DFT results

Crystal  Symmetry  System  Theory  Remark  Result  experimental value
Mn1 O8 Sr3 V1  R3m  biaxially strained by +2% in the (0001) plane  GGA-PBEsol  -  effective mass of electrons 1.79 m0  -
W3MoSe8  P-6m2  -  rVV10  -  atomic volume 21.4 Å³ per atom  -
Cd1 Ge1 Hf1 Mg1 O6  R3  -  PET-OMat-S (machine-learned potential)  -  atomic volume 11.4 Å³ per atom  -
NaCl-type gallium(III) nitride  -  biaxially strained by -4.5% in the (001) plane  GGA-PBE  -  lowest ω$_{opt}$(Γ) (< 0 if imaginary) -249.1 cm⁻¹  -
Bi2 Ga1 Tl1  P4/mmm  -  PET-MAD-S 1.6 (machine-learned potential)  doubtful: it relaxed to a cell whose proportions differ from the given one's by over 8%  Voigt–Reuss–Hill shear modulus 5.95 GPa; E$_{Hill}$ 16.98 GPa; elastic stiffness constant C$_{11}$ 60.80 GPa; elastic stiffness constant C$_{12}$ 24.28 GPa; elastic stiffness constant C$_{13}$ 36.90 GPa; elastic stiffness constant C$_{33}$ 40.61 GPa  -
Pt1 W2  Fm$\bar{3}$m  -  EAM (force field)  -  Voigt–Reuss–Hill shear modulus 31.78 GPa; E$_{Hill}$ 90.72 GPa; elastic stiffness constant C$_{11}$ 261.2 GPa; elastic stiffness constant C$_{12}$ 181.8 GPa; elastic stiffness constant C$_{44}$ 27.37 GPa; polycrystalline Poisson's ratio ν (Hill average) 0.427  -
GaAlNAs  P3m1  -1% biaxial strain in the (0001) plane  GGA-PBE  -  strain component in the direction normal to (0001) 0.547 %  -
Hg1 Mg1 S2  R3m  -  revPBE+D3(BJ)  -  formation enthalpy -0.87 eV per atom  -
Cd1 S2 Zn1  Cm  ε = +1% along [001], all other strain components zero  Stillinger-Weber (force field)  -  strain energy 0.817 meV atom⁻¹; tension-positive uniaxial stress 1.134 GPa  -
SiO$_{2}$ (silicon dioxide)  Ima2  biaxially strained by +1% in the (001) plane  WC  -  effective mass of electrons 1.25 m0  SiO2 (amorphous): electron mass = 0.5 m_e (film, tunnelling effective mass, thermally grown thin oxide, Fowler-Nordheim tunnelling)
Co2 Fe1 Pt1  Pmmm  -  r2SCAN meta-GGA  -  electronic DOS in a window of about ±0.2 eV centered on the Fermi energy 0.820 states/eV per atom; mean Fermi speed 3.332 10⁵ m/s; spin polarisation in the vicinity of the Fermi level -66.58 %; max. atomic spin moment m$_{s}$ 2.905 μB  -
C4 Ge1 Sn5  R3m  -  r2SCAN+rVV10  -  formation enthalpy 0.71 eV per atom  -